Computed values

r²SCAN gives a dilute Hf solute in V2C in Pbcn a solution energy of Hf of 0.52 eV, an enthalpy of solution of Hf at saturation of 1.31 eV and a Hf solute misfit volume ΔV of 7.7 Å^3.

DD-RSH-CAM with spin-orbit coupling predicts that digallium triselenide in P61 has a calculated bandgap of 2.34 eV. When Ga2Se3 (phase not stated) is measured, the band gap is 1.9 eV.